Task: estimate the RPBE ΔSCF on r2SCAN+rVV10 geometries result for a surface Co atom (bonded to H and 9 Co; level with the adsorbate-free surface's top heavy atom; one of 2 alike) beside reacted RuCp2 (split into C10H9Ru (on Co) and H (on Co)) on bare Co(0001) slab (areal coverage of 1.19 per square nanometer) (remark: its lab check passed, but had no case like this; other products may be lower; about the mean of a spin-split line).
Answer: cobalt 2p3/2 core-electron binding energy shift (ΔCEBE) from the same level in the substrate -0.15 eV